DFT results

C2 F2 O4 Xe1 [C2/m] (-3% biaxial strain in the (100) plane) was studied in HSE06+D3(BJ), where its calculated energy band gap equals 5.5 eV.